formula  method  remark  result
the gas-phase ion-pair formation e⁻ + MoCl3(OtBu) → MoCl2(OtBu)⁺ + Cl⁻ + e⁻  B2GP-PLYP-D3(BJ)//ωB97X-D3(BJ)  not checked against measurements  E_th (thermochemical, 0 K) 7.46 eV
the reaction MoO2Br2* + SiH3* → MoO2Br* + SiH3Br* on Si-terminated hexagonal MoSi2(10-11)  harmonic transition-state theory on rev-vdW-DF2  this method missed its lab check on barriers  log10 of the forward rate coefficient in s⁻¹ per surface site at 200 °C, for unit coverages of the reactants -3.2; log10 of the forward rate coefficient in s⁻¹ per surface site at 300 °C, for unit coverages of the reactants -0.3; log10 of the forward rate coefficient in s⁻¹ per surface site at 400 °C, for unit coverages of the reactants 1.6; log10 of the reverse rate constant in s⁻¹ at 300 °C, per site at unit coverages 3.9